Computed values

Compound; Space group; Functional; Bulk modulus B [GPa]
LuMn2B6; Immm; r2SCAN; 212
Cr3GeC; Cmcm; PBEsol; 224